Simulation summary

Formula; Space group; Case; Functional; Density of states N(E) averaged over approximately EF ± 0.4 eV [states/eV per atom]
Y5ZrSb6; No. 12; -; WC; 0.304
Ba3Nb2S7; No. 139; -; r2SCAN; 0.261
La5Pd2Ga; Fmmm; -; HSE06; 0.818
TaNb15; Cmmm; neutral Nb vacancy (site 4 of 7), 32-atom cell; PBEsol; 1.339